According to r²SCAN+U, NaSrFeF6 (P2_12_12_1, orthorhombic) has an electron density of states mass of 39 m_e, an effective density of conduction states at 300 K of 6.2e+21 per cm³, a distance to the next conduction band of its spin of 0.00 eV, a distance to the conduction bottom of the other spin of 2.76 eV, a hole mass of 33 m_e and a hole density of states mass of 15 m_e.
At the r²SCAN+rVV10 level, CsK2CdBr5 (I4/mcm, tetragonal) shows an electron density of states mass of 0.48 m_e, an effective density of conduction states at 300 K of 8.2e+18 per cm³, a distance to the next conduction band of 0.97 eV, a hole mass of 3.7 m_e, a hole density of states mass of 3.0 m_e and an effective density of valence states at 300 K of 1.3e+20 per cm³.
At the r2SCAN level, La6RhO12 (R-3, rhombohedral) shows an electron density of states mass of 7.1 m_e, an effective density of conduction states at 300 K of 4.8e+20 per cm³, a distance to the next conduction band of its spin of 0.00 eV, a distance to the conduction bottom of the other spin of 2.25 eV, a hole mass of 5.3 m_e and a hole density of states mass of 8.1 m_e.
According to r2SCAN, KBaTaO4 (I4mm, tetragonal) has an electron density of states mass of 1.5 m_e, an effective density of conduction states at 300 K of 4.7e+19 per cm³, a distance to the next conduction band of 1.64 eV, a hole mass of 2.4 m_e, a hole density of states mass of 4.2 m_e and an effective density of valence states at 300 K of 2.1e+20 per cm³.
According to r²SCAN+rVV10, C17H11NO (Pc, monoclinic) has an electron density of states mass of 6.9 m_e, an effective density of conduction states at 300 K of 4.6e+20 per cm³, a distance to the next conduction band of 0.00 eV, a hole mass of 3.7 m_e, a hole density of states mass of 4.3 m_e and an effective density of valence states at 300 K of 2.2e+20 per cm³.
At the r²SCAN+rVV10 level, Cs2KZrCl6 (Fm-3m) shows an electron density of states mass of 2.4 m_e, an effective density of conduction states at 300 K of 9.5e+19 per cm³, a distance to the next conduction band of its spin of 0.00 eV, a distance to the conduction bottom of the other spin of 0.37 eV, a hole mass of 9.8 m_e and a hole density of states mass of 10 m_e.
According to r²SCAN+rVV10, C8H18N10S2 (P-1, triclinic) has an electron density of states mass of 6.3 m_e, an effective density of conduction states at 300 K of 4e+20 per cm³, a distance to the next conduction band of 2.22 eV, a hole mass of 19 m_e, a hole density of states mass of 12 m_e and an effective density of valence states at 300 K of 9.9e+20 per cm³.
According to r²SCAN+U, BaLa3Ni2O8 (Amm2, orthorhombic) has an electron density of states mass of 1.6 m_e, an effective density of conduction states at 300 K of 5.1e+19 per cm³, a distance to the next conduction band of its spin of 3.09 eV, a distance to the conduction bottom of the other spin of 1.57 eV, a hole mass of 0.68 m_e and a hole density of states mass of 1.9 m_e.
According to r2SCAN, Cu2In2Hf3Se8 (C2/m, monoclinic) has an electron density of states mass of 0.92 m_e, an effective density of conduction states at 300 K of 2.2e+19 per cm³, a distance to the next conduction band of 0.10 eV, a hole mass of 0.69 m_e, a hole density of states mass of 1.8 m_e and an effective density of valence states at 300 K of 6.2e+19 per cm³.
According to r²SCAN+rVV10, TlSbBr4 (C2/c, monoclinic) has an electron density of states mass of 1.6 m_e, an effective density of conduction states at 300 K of 5.1e+19 per cm³, a distance to the next conduction band of 0.41 eV, a hole mass of 1.4 m_e, a hole density of states mass of 3.5 m_e and an effective density of valence states at 300 K of 1.6e+20 per cm³.
According to r²SCAN+U, Mn2VO5 (C2/c, monoclinic) has an electron density of states mass of 1.3 m_e, an effective density of conduction states at 300 K of 3.6e+19 per cm³, a distance to the next conduction band of its spin of 1.32 eV, a hole mass of 3.0 m_e, a hole density of states mass of 5.4 m_e and an effective density of valence states at 300 K of 3.2e+20 per cm³.
According to r2SCAN, Ca2SiO4 (C2/c, monoclinic) has an electron density of states mass of 0.49 m_e, an effective density of conduction states at 300 K of 8.5e+18 per cm³, a distance to the next conduction band of 0.69 eV, a hole mass of 5.1 m_e, a hole density of states mass of 5.7 m_e and an effective density of valence states at 300 K of 3.4e+20 per cm³.
According to r²SCAN+rVV10, C12H12Br2CuN2 (C2/c, monoclinic) has an electron density of states mass of 10 m_e, an effective density of conduction states at 300 K of 7.9e+20 per cm³, a distance to the next conduction band of its spin of 0.00 eV, a distance to the conduction bottom of the other spin of 0.70 eV, a hole mass of 8.5 m_e and a hole density of states mass of 8.8 m_e.
According to r2SCAN, LiPSe2 (Cc) has an electron density of states mass of 1.2 m_e, an effective density of conduction states at 300 K of 3.4e+19 per cm³, a distance to the next conduction band of 1.54 eV, a hole mass of 0.82 m_e, a hole density of states mass of 1.9 m_e and an effective density of valence states at 300 K of 6.5e+19 per cm³.
At the r²SCAN+U level, RaCuFeCmO5 (P4mm, tetragonal) shows an electron density of states mass of 2.4 m_e, an effective density of conduction states at 300 K of 9.1e+19 per cm³, a distance to the next conduction band of its spin of 1.89 eV, a hole mass of 3.0 m_e, a hole density of states mass of 3.5 m_e and an effective density of valence states at 300 K of 1.7e+20 per cm³.
According to r2SCAN, La3CrWO6S3 (P63/m) has an electron density of states mass of 16 m_e, an effective density of conduction states at 300 K of 1.7e+21 per cm³, a distance to the next conduction band of its spin of 0.00 eV, a hole mass of 2.0 m_e, a hole density of states mass of 2.2 m_e and an effective density of valence states at 300 K of 8.2e+19 per cm³.